First-principles data

- monoclinic perovskite BiMnO3 [C2/c]: r²SCAN+U volume 12 Å³/atom